Calculated properties

Crystal, Symmetry, Theory, Mass density [g cm⁻³], Decomposition energy (negative if stable) [meV/atom], Cohesion energy [eV atom⁻¹], DOS at the Fermi level [per eV per atom]
TiTa2W2Cu2, "I4/mmm, No. 139", r²SCAN, 13.81, 328, 6.12, 0.75